Simulation summary

Calculations on an ordered monolayer of the carboxylic acid C11H5F17O2 (R-COOH → RCOO* + ½ H2, R = 1H,1H,2H,2H-perfluorodecyl) on clean W(110) single-crystal surface with rev-vdW-DF2 (remark: this kind of calculation missed its lab check; at one density or more, a carboxylate has bent over, and binds through its carbon too) yield a grafting density giving the lowest per-molecule energy (of 2.36, 2.83 and 3.54) of 3.54 molecules/nm².
With rev-vdW-DF2//r2SCAN+rVV10, we obtain for the reaction Ru(tmm)(CO)3 → C7H5O3Ru* + H* (by C-H scission; Ru(tmm)(CO)3 = tricarbonyl(trimethylenemethane)ruthenium) at a full inhibitor layer of 3-hexyne (bound by hexyne → C6H9* + ½ H2; 3.4 per nm²) on clean (0001) facet of Co (1.47 nm² of surface per supercell) (remark: not checked against measurements; the top may be a constrained point on the way into the layer) a saddle-point energy relative to the isolated reactants of 2.13 eV and a shift of the transition-state energy by the inhibitor, inhibited less uninhibited surface, each at its best site of 4.31 eV.